Calculated properties

We ran B2GP-PLYP-D3(BJ)//ωB97X-D3(BJ) on the gas-phase ion-pair formation e⁻ + In(OMe)3 → In(OMe)2⁻ + OCH3⁺ (rearranged) + e⁻ (remark: not checked against measurements) and found that its thermochemical onset at 0 K is 7.44 eV. We ran ωB97M-V//ωB97X-D3(BJ) on the gas-phase dissociative ionization e⁻ + NiCp(OH) → Ni(OH) + Cp⁺ + 2 e⁻ (remark: not checked against measurements) and found that its thermochemical onset at 0 K is 11.75 eV. When the gas-phase dissociative electron attachment e⁻ + SH(OEt) → S(OEt) + H⁻ is calculated with ωB97M-V//ωB97X-D3(BJ) (remark: not checked against measurements), the thermochemical onset at 0 K is 2.49 eV. We ran r2SCAN-D4//ωB97X-D3(BJ) on the gas-phase ion-pair formation e⁻ + PCl2(OtBu) → PCl(OtBu)⁺ + Cl⁻ + e⁻ (remark: not checked against measurements) and found that its thermochemical onset at 0 K is 7.00 eV. When the gas-phase dissociative electron attachment e⁻ + AlF3(SMe2) → AlF2(SMe2)⁻ (as loosely held pieces) + F is calculated with PBE0-D3(BJ)//ωB97X-D3(BJ) (remark: not checked against measurements), the thermochemical onset at 0 K is 5.47 eV. When the reaction Co(CO)2(NO)(OH2)(g) + e⁻ → Co(CO)2(OH2)⁺(g) + NO⁻(g) + e⁻ is calculated with B2GP-PLYP-D3(BJ)//ωB97X-D3(BJ) (remark: not checked against measurements), the thermochemical onset at 0 K is 7.53 eV. When the gas-phase dissociative electron attachment e⁻ + Mg(NHMe)2 → Mg(NHMe)⁻ + NHMe is calculated with ωB97M-V//ωB97X-D3(BJ) (remark: not checked against measurements), the thermochemical onset at 0 K is 2.11 eV. When the gas-phase DI process e⁻ + BCl2(OH2) → 2e⁻ + BCl2⁺ + H2O is calculated with r2SCAN-D4//ωB97X-D3(BJ) (remark: not checked against measurements), the thermochemical onset at 0 K is 7.84 eV. When the gas-phase dissociative ionization e⁻ + SeMeBr → SeMe⁺ + Br + 2 e⁻ is calculated with B2GP-PLYP-D3(BJ)//ωB97X-D3(BJ) (remark: not checked against measurements), the thermochemical onset at 0 K is 10.94 eV. When the gas-phase dissociative ionization e⁻ + WOI2 → WI2 + O⁺ + 2 e⁻ is calculated with B2GP-PLYP-D3(BJ)//ωB97X-D3(BJ) (remark: not checked against measurements), the thermochemical onset at 0 K is 21.56 eV. When the gas-phase DI process e⁻ + Se(SiH3)2 → 2e⁻ + Se(SiH3)⁺ + SiH3 is calculated with r2SCAN-D4//ωB97X-D3(BJ) (remark: not checked against measurements), the thermochemical onset at 0 K is 12.24 eV. When dissociative electron attachment to gas-phase BaO yielding O⁻ and Ba is calculated with r2SCAN-D4//ωB97X-D3(BJ) (remark: not checked against measurements), the thermochemical onset at 0 K is 4.73 eV. We ran PBE0-D3(BJ)//ωB97X-D3(BJ) on the gas-phase dissociative ionization e⁻ + B(SH)2 → B(SH)⁺ + SH + 2 e⁻ (remark: not checked against measurements) and found that its thermochemical onset at 0 K is 12.68 eV. When the gas-phase ion-pair formation e⁻ + TiCpH3 → TiCpH2⁺ (rearranged) + H⁻ + e⁻ is calculated with r2SCAN-D4//ωB97X-D3(BJ) (remark: not checked against measurements), the thermochemical onset at 0 K is 8.13 eV. When the gas-phase ion-pair formation e⁻ + AlMe(NH3) → Al(NH3)⁺ + CH3⁻ + e⁻ is calculated with PBE0-D3(BJ)//ωB97X-D3(BJ) (remark: not checked against measurements), the thermochemical onset at 0 K is 7.97 eV. We ran PBE0-D3(BJ)//ωB97X-D3(BJ) on the GeCl(C2H4)⁺ + Cl + 2e⁻ channel in electron ionization of gaseous GeCl2(C2H4) (remark: not checked against measurements) and found that its thermochemical onset at 0 K is 10.71 eV. When the gas-phase ion-pair formation e⁻ + pyrazine → C4H3N2⁺ (SMILES [c]1cnccn1) + H⁻ + e⁻ is calculated with r2SCAN-D4//ωB97X-D3(BJ) (remark: not checked against measurements), the thermochemical onset at 0 K is 11.60 eV. When dissociative electron capture by gaseous SeOBr to give SeBr⁻ and atomic oxygen is calculated with r2SCAN-D4//ωB97X-D3(BJ) (remark: not checked against measurements), the thermochemical onset at 0 K is 1.78 eV. We ran ωB97M-V//ωB97X-D3(BJ) on the gas-phase DI process e⁻ + Sn(O2CH)2 → 2e⁻ + Sn(O2CH)⁺ + O2CH (remark: not checked against measurements) and found that its thermochemical onset at 0 K is 11.18 eV. We ran r2SCAN-D4//ωB97X-D3(BJ) on the gas-phase ion-pair formation e⁻ + Rh(thd)(CO) → Rh(CO)⁺ + thd⁻ + e⁻ (thd: 2,2,6,6-tetramethyl-3,5-heptanedionato) (remark: not checked against measurements) and found that its thermochemical onset at 0 K is 8.92 eV. We ran r2SCAN-D4//ωB97X-D3(BJ) on the CH⁺ + O + 2e⁻ channel in electron ionization of gaseous HCO (remark: not checked against measurements) and found that its thermochemical onset at 0 K is 19.47 eV. When the gas-phase dissociative ionization e⁻ + IrMeF3 → IrMeF2⁺ + F + 2 e⁻ is calculated with r2SCAN-D4//ωB97X-D3(BJ) (remark: not checked against measurements; a ground state's spin is unsure), the thermochemical onset at 0 K is 12.79 eV. When the EI fragmentation Pd(OH)2 + e⁻ → [OH]⁺ + Pd(OH) + 2e⁻ (gas phase) is calculated with r2SCAN-D4//ωB97X-D3(BJ) (remark: not checked against measurements), the thermochemical onset at 0 K is 15.86 eV. We ran ωB97M-V//ωB97X-D3(BJ) on the gas-phase dissociative ionization e⁻ + Al(nPr)Cl2 → Al(nPr)Cl⁺ + Cl + 2 e⁻ (remark: not checked against measurements) and found that its thermochemical onset at 0 K is 11.59 eV.